1. OH-terminated amorphous HfO2 (6.7 OH nm⁻²), (cyclopentadienyl)tris(dimethylamido)hafnium adsorbed on a full inhibitor layer of 1,3-dimethylimidazol-2-ylidene (bound by IMe + H* → C5H9N2*; 0.8 per nm²), A = 1.19 nm² per cell: transition-state theory on ωB97M-V//r2SCAN+rVV10 (remark: not checked against measurements; it binds more strongly between the inhibitors; one patch of a glass that a learned potential made; with estimated vibrations) log10 of the rate constant for non-dissociative desorption in s⁻¹ at 150 °C 6.7, log10 of the rate constant for non-dissociative desorption in s⁻¹ at 250 °C 9.8, log10 of the rate constant for non-dissociative desorption in s⁻¹ at 350 °C 12.0